DFT results

[PBEsol] WTeCr2O12 (P4, tetragonal): mass per unit volume = 5.201 g/cm^3, mean nearest-neighbor separation = 1.765 Å, a-axis length = 5.015 Å, c lattice constant = 7.712 Å, mean Cr–neighbor distance (6 nearest neighbors) = 1.840 Å
[r²SCAN+D4] ordered Hg0.4Zn0.6S (Cm, monoclinic), N_S (site 2 of 5), 1/15 substitution: computed largest gap near E_F = 0.801 eV, computed energy of the lowest unoccupied state relative to the highest occupied state = 0.000 eV